First-principles data

Ba2 Hf1 Te5 Zn1 (Cmc21) | r²SCAN+rVV10 | principal EFG component Vzz at the Zn site: 6.05 ×10²¹ V/m² | asymmetry parameter of the electric field gradient at Zn: 0.43 | size of the Zn NMR quadrupolar coupling CQ: 17.8 MHz | highest-frequency Zn NQR line: 5.18 MHz | principal EFG component Vzz at the Hf site: -13.2 ×10²¹ V/m² | asymmetry parameter of the electric field gradient at Hf: 0.14
CaMgRh4 (F-43m) | r2SCAN | Ca 3d partial density of states at the Fermi level per eV per Ca atom: 0.12 | Rh 4d partial density of states at the Fermi level per eV per Rh atom: 1.42
Ge1 Pt6 Zn5 (Immm) | r2SCAN | principal EFG component Vzz at the Ge site: -3.26 ×10²¹ V/m² | asymmetry parameter of the electric field gradient at Ge: 0.74 | size of the Ge NMR quadrupolar coupling CQ: 15.4 MHz | highest-frequency Ge NQR line: 2.45 MHz
F6 In1 Si1 Tl1 (P3m1) | r2SCAN | cell volume per atom: 15.6 Å^3/atom
CeGdCl3 (C2/m) | HSE06 | largest magnitude of the magnetisation integrated over one Gd-centred atomic sphere: 7.08 μ_B | largest magnitude of the magnetisation integrated over one Ce-centred atomic sphere: 1.02 μ_B
RbLaI4 (C2/c) | r²SCAN+rVV10 | principal EFG component Vzz at the Rb site: 2.70 ×10²¹ V/m² | asymmetry parameter of the electric field gradient at Rb: 0.58 | size of the Rb NMR quadrupolar coupling CQ: 8.72 MHz | highest-frequency Rb NQR line: 4.60 MHz | principal EFG component Vzz at the La site: 2.78 ×10²¹ V/m² | asymmetry parameter of the electric field gradient at La: 0.62
Y3Ru2Cu (P4/mmm) | r2SCAN | unscreened intraband plasma energy: 4.61 eV | smallest principal value of unscreened ħω_p: 4.16 eV | lowest plasmon energy: 11.67 eV | localised surface plasmon Q factor (−ε1/ε2) for 633 nm light: 0.05 | solar-weighted absorptance of an optically thick sample: 40 % | luminous transmittance of a 10 nm thick film: 28 %
Ru1 Sn1 Y1 (P4/nmm) | r2SCAN | ΔEf: -0.62 eV/atom
O10 Pb2 Rb1 Ta3 (P4/mmm) | r2SCAN | valence-band hole effective mass within the ab plane: 0.52 m_e
Br3 P1 Sr3 (I4132) | r²SCAN+rVV10 shifted to the HSE06 gap | static refractive index n(0): 2.00 | electronic contribution to the dielectric constant: 4.00 | index of refraction at 589 nm: 2.12 | direct absorption onset at α = 1 μm⁻¹: 2.82 eV | calculated absorption edge offset above Eg: 0.11 eV | direct absorption onset at α = 10 μm⁻¹: 3.22 eV
Mn1 Sb2 Zr6 (P-62m) | r2SCAN | Zr 4d partial density of states at the Fermi level per eV per Zr atom: 0.68 | Mn 3d partial density of states at the Fermi level per eV per Mn atom: 0.45 | Sb 5s partial density of states at the Fermi level per eV per Sb atom: 0.004 | Sb 5p partial density of states at the Fermi level per eV per Sb atom: 0.060
Au1 O3 Y1 (P21/m) | r2SCAN | principal EFG component Vzz at the Y site: 12.7 ×10²¹ V/m² | asymmetry parameter of the electric field gradient at Y: 0.69